Crystal & Space group & Case & Functional & Remark & Result \\
\hline
Heusler FeCo$_2$Ga & - & - & r2SCAN & - & DOS within ~0.4 eV of E$_F$ 0.463 states/eV per atom; spin polarisation of the electronic states near the Fermi level -19.68 %; largest atomic spin magnetic moment 2.960 μB \\
LaFeIn$_5$ & No. 123 & neutral La antisite on the In site (La$_\text{In}$) (12-fold site), cell size N$_{atoms}$ = 28 & HSE06 & not the ground state & DOS within ~0.4 eV of E$_F$ 0.368 states/eV per atom; spin polarisation of the electronic states near the Fermi level -5.30 %; net spin magnetic moment per cell 10.31 μB; largest atomic spin magnetic moment 2.892 μB \\
IrIn2O6 & Pnnm & - & HISS & doubtful: the run may have ended in a false, metastable or unconverged electronic or spin state & DOS within ~0.4 eV of E$_F$ 0.166 states/eV per atom \\
VRh7 & Fm-3m & - & HSE06 & - & DOS within ~0.4 eV of E$_F$ 0.764 states/eV per atom \\
Sr$_4$MnSnO$_8$ & No. 123 & substitutional N impurity at the O site (N$_\text{O}$) (next to 1 Sn), 1 out of 16 & r2SCAN & not the ground state & DOS within ~0.4 eV of E$_F$ 0.100 states/eV per atom; net spin magnetic moment per cell 5 μB; largest atomic spin magnetic moment 2.708 μB \\
TiRuPtAl & P4mm & Nb substituting for Ti, 1 in 8 & r2SCAN+SOC & - & DOS within ~0.4 eV of E$_F$ 0.578 states/eV per atom \\
TaSn4S6Se4 & P3m1 & N substituting for S (site 6 of 6), 1 in 18 & HSEsol & - & DOS within ~0.4 eV of E$_F$ 0.240 states/eV per atom \\
Ti$_3$MnPt$_{12}$ & No. 123 & neutral Pt vacancy (V$_\text{Pt}$) (site 3 of 5), cell size N$_{atoms}$ = 32 & GAM & - & DOS within ~0.4 eV of E$_F$ 0.515 states/eV per atom; spin polarisation of the electronic states near the Fermi level 8.72 %; net spin magnetic moment per cell 9.665 μB; largest atomic spin magnetic moment 4.080 μB \\
MgY$_3$Ir$_2$RhZn$_2$ & No. 38 & neutral Zn antisite on the Rh site (Zn$_\text{Rh}$), cell size N$_{atoms}$ = 36 & HSE06 & - & DOS within ~0.4 eV of E$_F$ 0.452 states/eV per atom \\
V$_2$PtSi$_2$ & No. 127 & substitutional Mo impurity at the vanadium site (Mo$_\text{V}$), 1 out of 12 & HSE06 & - & DOS within ~0.4 eV of E$_F$ 0.462 states/eV per atom \\
RbPd$_2$F$_5$ & No. 74 & - & N12 & - & DOS within ~0.4 eV of E$_F$ 0.568 states/eV per atom \\
Sr$_2$Zn$_5$Sn$_3$ & No. 99 & - & PBEsol & - & DOS within ~0.4 eV of E$_F$ 0.279 states/eV per atom \\
TaNb$_2$WSe$_8$ & No. 44 & neutral W antisite on the Nb site (W$_\text{Nb}$), cell size N$_{atoms}$ = 24 & vdW-DF & doubtful: the cell's symmetry or starting geometry may have kept it from a lower structure & DOS within ~0.4 eV of E$_F$ 0.541 states/eV per atom \\
CsCl-type ruthenium monoaluminide & - & substitutional Bi impurity at the Ru site (Bi$_\text{Ru}$), 1 out of 16 & HSE12s & - & DOS within ~0.4 eV of E$_F$ 0.346 states/eV per atom \\
Ba2ScP2 & C2/c & - & r2SCAN & - & DOS within ~0.4 eV of E$_F$ 0.594 states/eV per atom \\
1T-vanadium(IV) selenide & - & substitutional La impurity at the vanadium site (La$_\text{V}$), 1 out of 9 & rVV10 & - & DOS within ~0.4 eV of E$_F$ 0.685 states/eV per atom; spin polarisation of the electronic states near the Fermi level 51.96 %; net spin magnetic moment per cell 7.468 μB; largest atomic spin magnetic moment 1.300 μB \\
GdIr$_2$ & No. 227 & substitutional Lu impurity at the Gd site (Lu$_\text{Gd}$), 1 out of 8 & PBEsol & - & DOS within ~0.4 eV of E$_F$ 0.782 states/eV per atom; spin polarisation of the electronic states near the Fermi level 0.99 %; net spin magnetic moment per cell 49.04 μB; largest atomic spin magnetic moment 7.012 μB \\
LaCo$_2$Zn$_5$ & No. 71 & neutral Zn self-interstitial (Zn$_\text{i}$), cell size N$_{atoms}$ = 32 & BEEF-vdW & - & DOS within ~0.4 eV of E$_F$ 0.658 states/eV per atom \\
CrPd$_5$Te & No. 123 & substitutional I impurity at the Te site (I$_\text{Te}$), 1 out of 4 & PBEsol & not the ground state & DOS within ~0.4 eV of E$_F$ 0.893 states/eV per atom; spin polarisation of the electronic states near the Fermi level 55.61 %; net spin magnetic moment per cell 14.56 μB; largest atomic spin magnetic moment 3.187 μB \\
CoNi2InSb & P-6m2 & neutral Sb vacancy, 30-atom cell & PBEsol & - & DOS within ~0.4 eV of E$_F$ 0.911 states/eV per atom; spin polarisation of the electronic states near the Fermi level -21.02 %; net spin magnetic moment per cell 4.971 μB; largest atomic spin magnetic moment 1.667 μB \\
Zr$_4$FeCo & No. 97 & - & PBEsol & - & DOS within ~0.4 eV of E$_F$ 1.089 states/eV per atom \\
Sr$_2$Pd$_4$PSb$_3$ & No. 115 & substitutional Te impurity at the P site (Te$_\text{P}$), 1 out of 4 & r2SCAN & - & DOS within ~0.4 eV of E$_F$ 0.453 states/eV per atom \\
Sc$_3$FeGa$_3$Sn$_2$ & No. 189 & neutral Fe antisite on the Sn site (Fe$_\text{Sn}$), cell size N$_{atoms}$ = 27 & r2SCAN & - & DOS within ~0.4 eV of E$_F$ 0.501 states/eV per atom; spin polarisation of the electronic states near the Fermi level -29.65 %; net spin magnetic moment per cell 5.034 μB; largest atomic spin magnetic moment 2.354 μB \\
Mg15Sb & P-6m2 & neutral Ar interstitial, 48-atom cell & HSE06 & - & DOS within ~0.4 eV of E$_F$ 0.338 states/eV per atom \\